Computed values

1. isolated Au adatom on Pd(100): DFT-PBEsol adatom–Pd bond length (shortest) at the most stable site 2.66 Å, Δz from the clean surface's topmost atom, at the most stable binding site 1.76 Å, QTAIM (Bader) charge at the minimum-energy site -0.14 e, abs(m_s) of the adatom from Hirshfeld partitioning, lowest-energy adsorption site 0.00 μB